First-principles data

With r2SCAN, we obtain for fluorite-type AuIn₂ (+1% biaxial strain in the (110) plane) a density of 9.887 g/cm³, a ⟨d_NN⟩ of 2.846 angstrom, a shortest In–neighbor distance in the first coordination shell of 2.846 angstrom, a maximum first-shell bond length around indium of 2.864 angstrom and a strain component in the direction normal to (110) of -1.169 %. As measured, unstrained AuIn2 (Fm-3m) has a density of 10.3 g/cm³.